Computed values

When TlNp2Br6 [C2/m] is calculated with r²SCAN+rVV10, the magnetic moment per atom is 1.0 μB/atom.

When LiNpSn2Cl8 [P-1, No. 2] is calculated with r²SCAN+rVV10, the m_h* at 16° from [110] is 8.4 m0 and the m_h* at 15° from [1−10] is 17 m0.

We ran r²SCAN+rVV10 on GaV2Te4 [C2/m, No. 12] and found that its DOS(E_F) (with SOC) is 0.35 per eV per atom.

We ran r²SCAN+rVV10 on Rb2GdYTe4 [P-3m1, No. 164] and found that its hole effective mass in the ab plane is 0.46 m0.

We ran r2SCAN on DyNiC2 [Amm2, No. 38] and found that its dysprosium 5d occupation number per atom is 2.0, its occupied Dy 5d band centre relative to E_F is -4.18 eV, its nickel 3d occupation number per atom is 8.7, its occupied Ni 3d band centre relative to E_F is -2.92 eV, its carbon 2p occupation number per atom is 3.3 and its occupied C 2p band centre relative to E_F is -5.68 eV.

When GdAgSi [P-62m, No. 189] is calculated with r2SCAN, the gadolinium 5d occupation number per atom is 2.2, the occupied Gd 5d band centre relative to E_F is -2.51 eV, the gadolinium 4f occupation number per atom is 7.0, the occupied Gd 4f band centre relative to E_F is -5.27 eV, the silver 4d occupation number per atom is 9.7 and the occupied Ag 4d band centre relative to E_F is -5.18 eV.

When Y2Ni4GeSi3 [P-4m2, No. 115] is calculated with r2SCAN, the average Y Bader charge is 1.74 e, the average Ni Bader charge is -0.73 e, the average Ge Bader charge is -0.18 e and the average Si Bader charge is -0.12 e.

When Sr2NiZn3Ge4 [P-4m2, No. 115] is calculated with r2SCAN, the Re ε_r at 633 nm wavelength is 2.2 and the ε″(633 nm) is 10.

We ran r2SCAN on Fe2IrGa [P4/mmm, No. 123] and found that its reflectance at 450 nm is 51 %, its reflectance at 550 nm is 64 %, its reflectance at 633 nm is 63 % and its reflectance at 650 nm is 64 %.

When Cs2RbI3 [P-3m1, No. 164] is calculated with r²SCAN with spin–orbit coupling, the spin splitting of the valence band is 0.00 meV, the linear spin-splitting coefficient for holes is 0.00 eV Å, the energy separation of the spin-split conduction bands is 0.00 meV and the conduction-band spin-splitting coefficient α is 0.00 eV Å.

When MgAg3Ga6 [Cmc2_1, No. 36] is calculated with r2SCAN, the orbital-resolved DOS at E_F for Ag 4d (eV⁻¹ per Ag atom) is 0.060, the orbital-resolved DOS at E_F for Ga 4s (eV⁻¹ per Ga atom) is 0.092 and the orbital-resolved DOS at E_F for Ga 4p (eV⁻¹ per Ga atom) is 0.34.

We ran r2SCAN on AgTlAt2 [I4/mcm, No. 140] and found that its r²SCAN energy gap without spin-orbit interaction is 1.44 eV.

We ran r²SCAN+rVV10 on CuC2N3 [Cmcm] and found that its calculated electronic band gap is 2.3 eV.

We ran r2SCAN on MgCrNi6 [P4/mmm, No. 123] and found that its atomic volume is 11 Å^3/atom.

When AgAl(SeO4)2 [C2/m, No. 12] is calculated with r²SCAN shifted to the HSE06 gap, the refractive index along the b axis at 589 nm is 1.76, the 589 nm refractive index along an indicatrix axis inclined at 24° to a is 1.77 and the refractive index at 21° from [001] at a wavelength of 589 nm is 1.82.

We ran r2SCAN on lithium rubidium sulfate [P2_1/c, No. 14] and found that its G is 14.2 GPa, its tensile modulus is 37.5 GPa, its lateral contraction ratio ν is 0.32, its density is 2.98 g/cm3, its K is 34.1 GPa and its universal anisotropy index A^U is 0.46.